Simulation summary

| formula | system | method | remark | Mo-Cl distance at the transition state (a bond that the reaction breaks) [Å] | lower bound on the transition state's imaginary frequency [cm-1] |
|---|---|---|---|---|---|
| bare Ta(110) | reaction MoCl4* → MoCl3* + Cl* (further dissociation; following MoCl5 → MoCl4* + Cl*; the grafted Mo is bonded to four Ta of the surface), 1.23 nm² cell | r2SCAN+rVV10 | the starting surface has a lower form | 2.98 | 55 |